r²SCAN gives an O atom (bonded to 2 In, 1 Ga and 1 Zn; 3.62 Å from the defect) at interstitial H (charge -1; as a hydroxyl; nearest metals Zn at 2.4 Å, Ga at 2.5 Å, Ga at 2.7 Å, Zn at 2.9 Å and Zn at 2.9 Å) in amorphous-phase InGaZnO4 (remark: such values missed their lab check; a learned potential made the glass; it may ionize in a larger cell; metals trap two of the electrons, and in HSE06 such forms are almost never as stable as charge +1) a quadrupole coupling C_Q of ¹⁷O of 3.45 MHz and a field-gradient asymmetry η of 0.10.